{"formula": "orthorhombic ZrIr", "sg": "No. 63", "xc": "DFT (r2SCAN)", "exothermicity of the H2 uptake reaction [eV per molecule]": 0.60, "first-step gravimetric H2 capacity [%]": 0.36}
{"formula": "Zr2MoIn", "sg": "P4/mmm", "xc": "DFT (r2SCAN)", "remark": "the crystal is unstable", "exothermicity of the H2 uptake reaction [eV per molecule]": 1.90}
{"formula": "Zr2Ga", "sg": "I4/mcm", "xc": "DFT (r2SCAN)", "exothermicity of the H2 uptake reaction [eV per molecule]": 1.82, "first-step gravimetric H2 capacity [%]": 0.40}